Bi₂MnTe₄ (R3̄m, rhombohedral), substitutional Cl on the Te site (ClTe) (next to 3 Mn), 1 of 16 replaced by PBE+D3(BJ) (remark: doubtful: the moment doesn't fit the electron count, so bands are partly filled on this k-mesh) => total spin magnetic moment of the cell 19.23 Bohr magnetons, maximum site-projected spin moment 4.175 Bohr magnetons
Ge₃N₄ (I4̄3d, cubic), substitutional Bi on the Ge site (BiGe), 1 of 12 replaced by DFT (PBE) (remark: doubtful: the moment doesn't fit the electron count, so bands are partly filled on this k-mesh) => total spin magnetic moment of the cell 0.777 Bohr magnetons, maximum site-projected spin moment 0.109 Bohr magnetons
Mn₃MgLi₂O₈ (R3̄m, rhombohedral), substitutional Fe on the Mn site (FeMn), 1 of 6 replaced by PW91 => total spin magnetic moment of the cell 17 Bohr magnetons, maximum site-projected spin moment 2.815 Bohr magnetons
ordered Ge₀.₂₅Si₀.₇₅O₂ (C2, monoclinic), substitutional N on the O site (NO) (site 2 of 4), 12.5% N substitution by DFT-LDA => total spin magnetic moment of the cell 1 Bohr magnetons, maximum site-projected spin moment 0.300 Bohr magnetons
BP, substitutional S on the P site (SP) in a sheet, 1 of 16 replaced by r2SCAN meta-GGA (remark: doubtful) => total spin magnetic moment of the cell 1 Bohr magnetons
ordered SrZr₀.₅Ti₀.₅O₃ (I4/m, tetragonal), neutral antisite Zr on the Sr sublattice (ZrSr), simulation box of 40 atoms by r2SCAN meta-GGA => total spin magnetic moment of the cell 2 Bohr magnetons, maximum site-projected spin moment 0.518 Bohr magnetons
ordered In₀.₂₅Ga₀.₇₅S (P3m1, trigonal), substitutional Sb on the S site (SbS) (site 1 of 4), 1 of 16 replaced by PBEsol+D3 (remark: doubtful: the moment doesn't fit the electron count, so bands are partly filled on this k-mesh) => total spin magnetic moment of the cell 0.556 Bohr magnetons, maximum site-projected spin moment 0.139 Bohr magnetons
antifluorite Mg₂Si, neutral vacancy on the Si sublattice (VSi), simulation box of 24 atoms by TASK (remark: doubtful: the moment doesn't fit the electron count, so bands are partly filled on this k-mesh) => total spin magnetic moment of the cell 0.963 Bohr magnetons, maximum site-projected spin moment 0.014 Bohr magnetons